Calculated properties

Task: estimate the HSE result for BaCaZnN$_{2}$ (space group #107).
Answer: lattice constant a 3.956 Å, lattice constant c 12.66 Å, density 4.539 g/cm³, mean distance to the nearest neighbour 2.078 Å and mean distance from Ba to its 5 nearest neighbours 2.753 Å

Task: estimate the HISS result for OsBiSe(010) (space group #14) (film thickness 12.8 Å).
Answer: surface energy 1.1 J/m²

Q: What does HSE give for v$_{Cs}^{×}$ in CsPS$_{3}$ (space group #71) (40 atoms/cell)?
A: The theoretical gap between filled and empty levels is 0.000 eV.

Q: What does MACE-MPA-0 (machine-learned potential) give for SrNiSi$_{2}$ (space group #166)?
A: The bulk modulus is 83 GPa.

Q: What does SevenNet-l3i5 (machine-learned potential) give for Co$_{Ru}$ in TiRu$_{4}$Al$_{3}$ (space group #139) (1 of 16 replaced)?
A: The substitution energy is 0.2 eV.

Task: estimate the optPBE-vdW result for Sc$_{Mg}^{×}$ in ordered Mg$_{0.5}$Zn$_{0.5}$Sc (space group #123) (32 atoms/cell).
Answer: density of states within about 0.4 eV of the Fermi level 1.107 states/eV per atom

Q: What does r2SCAN+rVV10 give for Ag$_{Ge}$ in orthorhombic CuGeO$_{3}$ (1 of 8 replaced) (remark: not the ground state)?
A: The substitution energy is 6.6 eV.

Task: estimate the GGA-PBEsol result for Hf$_{3}$Zr$_{3}$GaBi$_{2}$ (space group #189).
Answer: transverse speed of sound in a polycrystal 2.288 km/s and elastic Debye temperature 272.3 K

Q: What does r²SCAN give for Ag4Au4Sn (space group Imm2)?
A: The density of states within about 0.4 eV of the Fermi level is 0.268 states/eV per atom and the energy of mixing from Au8Sn and Ag8Sn in the I4/mmm structure is -56.65 meV/atom.

Task: estimate the TASK result for HfGeO$_{4}$(100) (space group #125) (film thickness 12.7 Å).
Answer: electron affinity 2.5 eV

Q: What does PET-OMAD-S (machine-learned potential) give for a neutral Rh vacancy in Mg2RhAu (space group P4/mmm) (32-atom cell, from the pure elements)?
A: The formation energy is 1.2 eV.

Q: What does r²SCAN give for the (001) surface of ScAgSe2 (space group P212121) (19.6 Å film)?
A: The electron affinity is 4.9 eV.

Task: estimate the HSEsol result for BaCaZnAs$_{2}$(110) (space group #36) (film thickness 4.2 Å) (remark: doubtful: it includes the strain energy of another functional's geometry).
Answer: surface energy 0.7 J/m²

Task: estimate the HSE result for Au$_{Fe}$ in L12 FePd$_{3}$ (1 of 8 replaced).
Answer: density of states within about 0.4 eV of the Fermi level 0.404 states/eV per atom, spin polarisation near the Fermi level -33.35 %, net spin moment of the cell 32.97 μB and largest spin moment on one atom 3.841 μB

Q: What does optB88-vdW give for a neutral Sn-on-Te antisite in HfSnS2Te2 (space group P-3m1) (24-atom cell, from the pure elements) (remark: doubtful: it includes the strain energy of another functional's geometry)?
A: The formation energy is 2.0 eV.

Q: What does r2SCAN+D3(BJ) give for InP(001) (space group #136) (film thickness 14.6 Å)?
A: The electron affinity is 4.2 eV.
As measured, InP (F-43m) has an electron affinity of 4.4 eV (300 K).

Task: estimate the PET-MAD-S 1.6 (machine-learned potential) result for Na$_{Pb}$ (site 4 of 4) in Pb$_{7}$STe$_{6}$ (space group #12) (1 of 21 replaced).
Answer: substitution energy -1.2 eV

Q: What does HSE give for ordered Mg$_{0.25}$Zn$_{0.75}$S$_{0.25}$Se$_{0.75}$(11-20) (space group #156) (film thickness 7.9 Å)?
A: The mean distance to the nearest neighbour is 2.386 Å, the distance between the film's outermost nuclei is 6.700 Å and the shortest distance between two atoms is 2.255 Å.

Q: What does r2SCAN+rVV10 give for v$_{Cs}^{×}$ in cubic CsCdCl$_{3}$ (space group #221) (vs. pure elements, 35 atoms/cell)?
A: The formation energy is 6.4 eV.

Task: estimate the HSE result for ordered Sc$_{0.5}$In$_{0.5}$N(100) (space group #51) (film thickness 11.3 Å).
Answer: electron affinity 3.5 eV

Q: What does LDA+U give for BaMnWO$_{6}$(11-20) (space group #149) (film thickness 5.1 Å)?
A: The largest spin moment on one atom is 2.704 μB.

Task: estimate the HSE result for Ti$_{3}$Cu$_{4}$Si$_{2}$(10-10) (space group #189) (film thickness 5.2 Å).
Answer: theoretical band gap 0.0 eV

Task: estimate the GGA-PBEsol result for Fe$_{2}$Co(001) (space group #69) (film thickness 11.9 Å).
Answer: work function 4.9 eV

Q: What does BEEF-vdW give for MnVSn$_{2}$Se$_{8}$ (space group #2) (remark: not the ground state; doubtful: it relaxed to a cell whose proportions differ from the given one's by over 8%)?
A: The magnetic moment is 0.3 μB per atom.

Q: What does vdW-DF3-opt2 give for v$_{W}^{×}$ (next to 6 Se) in ordered TaWS$_{0.5}$Se$_{3.5}$ (space group #156) (vs. pure elements, 48 atoms/cell) (remark: doubtful: it includes the strain energy of another functional's geometry)?
A: The formation energy is 4.6 eV.

Task: estimate the DFT-LDA result for Pd$_{5}$Ni(110) (space group #123) (film thickness 7.7 Å).
Answer: magnetic moment 0.3 μB per atom

Q: What does SG4 give for Ag$_{Pb}$ (site 2 of 4) in Pb$_{4}$Cd$_{2}$SnTe$_{7}$ (space group #8) (1 of 12 replaced)?
A: The substitution energy is 1.0 eV.

Task: estimate the HSE result for a (110) slab of lithium aluminum selenide (LiAlSe2) (space group I-42d) (6.2 Å thick layer).
Answer: mean distance to the nearest neighbour 2.360 Å, distance between the film's outermost nuclei 4.654 Å and shortest distance between two atoms 2.241 Å

Q: What does LAK give for Pt substituting for As (6-fold site) in α-As2Te3 (space group C2/m) (1 in 12) (remark: doubtful: it includes the strain energy of another functional's geometry)?
A: The substitution energy is -0.7 eV.

Q: What does SG4 give for Ti$_{5}$Pd(100) (space group #65) (film thickness 6.6 Å) (remark: doubtful: it includes the strain energy of another functional's geometry)?
A: The surface energy is 2.0 J/m².

Task: estimate the HISS result for In$_{Sn}$ in NiSnSb (space group #166) (In doping level: 12.5%).
Answer: density of states within about 0.4 eV of the Fermi level 0.349 states/eV per atom

Q: What does GGA-PBEsol give for v$_{O}^{×}$ (next to 2 Ru) in 6H-perovskite Ba$_{3}$CaRu$_{2}$O$_{9}$ (30 atoms/cell) (remark: not the ground state)?
A: The largest spin moment on one atom is 0.909 μB.